First-principles data

According to r²SCAN+SOC, gamma-Ti3O5 [C2/c] (remark: doubtful: a missing or small moment may come from starting with too little spin, or none) has an average DOS within approximately ±0.4 eV of the Fermi level of 0.673 states/eV per atom.